DFT results

Crystal  Symmetry  Case  Method  Result
tetragonal CrFe  P4/mmm, no. 123  3 + 3 superlattice  SevenNet-0 (machine-learned potential)  polycrystalline shear modulus in the Voigt-Reuss-Hill approximation 49.54 GPa; isotropic Young's modulus in the Voigt–Reuss–Hill (VRH) scheme 140.1 GPa; polycrystalline Poisson's ratio ν (Hill average) 0.414; polycrystalline longitudinal sound velocity 6.648 km s⁻¹; isotropic aggregate VS 2.545 km s⁻¹; Debye temperature from elastic constants 378.5 K
MgVP2  P63/mmc  -  PET-OMat-S (machine-learned potential)  polycrystalline shear modulus in the Voigt-Reuss-Hill approximation 40.98 GPa; isotropic Young's modulus in the Voigt–Reuss–Hill (VRH) scheme 107.8 GPa; C11 134.2 GPa; C12 67.22 GPa; C13 80.72 GPa; C33 153.4 GPa
orthorhombic FeCoPtNi  Pmmm, no. 47  -  PET-OMat-S (machine-learned potential)  polycrystalline shear modulus in the Voigt-Reuss-Hill approximation 96.31 GPa; isotropic Young's modulus in the Voigt–Reuss–Hill (VRH) scheme 244.9 GPa; max. Γ phonon freq. (computed cell) 239.4 cm-1
tetragonal CuIr  P4/nmm, no. 129  2 + 2 superlattice  PET-OMAD-S (machine-learned potential)  polycrystalline shear modulus in the Voigt-Reuss-Hill approximation 128.2 GPa; isotropic Young's modulus in the Voigt–Reuss–Hill (VRH) scheme 326.5 GPa; polycrystalline Poisson's ratio ν (Hill average) 0.273; polycrystalline longitudinal sound velocity 4.990 km s⁻¹; isotropic aggregate VS 2.789 km s⁻¹; Debye temperature from elastic constants 394.4 K
monoclinic CsK3Cd2Hg2Sb4  P2/m, no. 10  2 + 2 superlattice  PET-MAD-S 1.6+D3(BJ) (machine-learned potential)  polycrystalline shear modulus in the Voigt-Reuss-Hill approximation 17.66 GPa; isotropic Young's modulus in the Voigt–Reuss–Hill (VRH) scheme 42.90 GPa
rhombohedral CuTaO3  R-3c, no. 167  -  SevenNet-0+D3(BJ) (machine-learned potential)  polycrystalline shear modulus in the Voigt-Reuss-Hill approximation 60.15 GPa; isotropic Young's modulus in the Voigt–Reuss–Hill (VRH) scheme 165.3 GPa; C11 333.0 GPa; C12 206.0 GPa; C13 168.6 GPa; C33 251.6 GPa
monoclinic Hf2Ti2CN  P2, no. 3  2 + 2 superlattice  MACE-MPA-0 (machine-learned potential)  polycrystalline shear modulus in the Voigt-Reuss-Hill approximation 90.34 GPa; isotropic Young's modulus in the Voigt–Reuss–Hill (VRH) scheme 230.5 GPa
monoclinic Cd2ZnHgSe2Te2  Pc, no. 7  2 + 2 superlattice  PET-MAD-S 1.6 (machine-learned potential)  polycrystalline shear modulus in the Voigt-Reuss-Hill approximation 16.50 GPa; isotropic Young's modulus in the Voigt–Reuss–Hill (VRH) scheme 44.04 GPa; polycrystalline Poisson's ratio ν (Hill average) 0.335; polycrystalline longitudinal sound velocity 3.279 km s⁻¹; isotropic aggregate VS 1.634 km s⁻¹; Debye temperature from elastic constants 175.0 K
PdNiTe2Se2  P2  2 + 2 superlattice  PET-OMat-S (machine-learned potential)  polycrystalline shear modulus in the Voigt-Reuss-Hill approximation 22.11 GPa; isotropic Young's modulus in the Voigt–Reuss–Hill (VRH) scheme 57.85 GPa
hexagonal HfZrMo2N4  P-6m2, no. 187  1 + 1 superlattice  PET-MAD-S 1.6 (machine-learned potential)  polycrystalline shear modulus in the Voigt-Reuss-Hill approximation 151.0 GPa; isotropic Young's modulus in the Voigt–Reuss–Hill (VRH) scheme 369.4 GPa; C11 428.0 GPa; C12 144.3 GPa; C13 92.08 GPa; C33 488.9 GPa
trigonal Mn3Fe3SnGe  P3m1, no. 156  2 + 2 superlattice  MACE-MPA-0 (machine-learned potential)  polycrystalline shear modulus in the Voigt-Reuss-Hill approximation 50.90 GPa; isotropic Young's modulus in the Voigt–Reuss–Hill (VRH) scheme 128.4 GPa; polycrystalline Poisson's ratio ν (Hill average) 0.261; polycrystalline longitudinal sound velocity 4.359 km s⁻¹; isotropic aggregate VS 2.478 km s⁻¹; Debye temperature from elastic constants 347.8 K
monoclinic Pt2NiPdGe4  P2_1, no. 4  2 + 2 superlattice  SevenNet-l3i5 (machine-learned potential)  polycrystalline shear modulus in the Voigt-Reuss-Hill approximation 27.71 GPa; isotropic Young's modulus in the Voigt–Reuss–Hill (VRH) scheme 77.53 GPa